| Formula | System | Functional | Remark | ΔE_B(O 1s, initial state) with respect to the pristine-film O average [eV] | O 1s binding energy shift in the initial-state approximation, relative to the same atom without the defect [eV] |
|---|---|---|---|---|---|
| InGaZnO4 quenched into the amorphous state at 270 K ps⁻¹ | O atom (bonded to 1 In and 2 Ga; 3.12 Å from the defect) at interstitial H (charge -1; as a hydroxyl; nearest metals In at 2.5 Å, In at 2.5 Å, In at 2.8 Å, Zn at 2.8 Å and In at 3.0 Å) | DFT (r2SCAN) | not checked against measurements; a learned potential made the glass; metals trap two of the electrons, and in HSE06 such forms are almost never as stable as charge +1; without the cell's charged background, about 0.2 eV higher per unit of positive charge; with the core hole its sign may differ | 0.42 | 0.00 |